Compound	Case	Theory	Remark	Passivation energy ΔE_pass w.r.t. molecular F2 at EF − E_VBM = Eg/2 in In0.5Ga0.5As (< 0 if exothermic) [eV]	Passivation reaction energy (negative if exothermic) from 2 HF, releasing H2 (Fermi level at mid-gap of In0.5Ga0.5As) [eV]
regular As–As bond with 2 extra F near the interface of As-terminated In0.5Ga0.5As(001) capped by Al2O3	distance from interface 1 1.2 Å, within In0.5Ga0.5As, upper (001) face ending in As and adjoining Al2O3	HISS	one site in one model; the passivant doesn't stay bonded at the defect; the defect moves or rebonds away from this site; includes a wider rearrangement of the stack; not checked against measurements	-8.60	-2.52